## c-BN, barium atom occupying a boron lattice site (Ba_B)
DD-RSH-CAM results
remark: this charge state isn't settled
shortest Ba–N bond length, q = +3: 2.08 Å
distance of the Ba atom from the lattice site, charge +3: 0.01 Å
shortest Ba–N bond length, q = +2: 2.05 Å
distance of the Ba atom from the lattice site, charge +2: 0.14 Å
shortest Ba–N bond length, q = +1: 1.87 Å
distance of the Ba atom from the lattice site, charge +1: 0.36 Å

## beta-Si3N4 (P63/m), Ba on Si's site
HSE06 results
shortest Ba–N bond length, q = +1: 2.48 Å
distance of the Ba atom from the lattice site, charge +1: 2.27 Å
shortest Ba–N bond length, q = 0: 2.44 Å
distance of the Ba atom from the lattice site, charge 0: 2.33 Å